Simulation summary

| Formula | Space group | Functional | Calculated band gap [eV] |
|---|---|---|---|
| Zn5S3SeTe | R3m, no. 160 | DFT-HSE06 | 1.18 |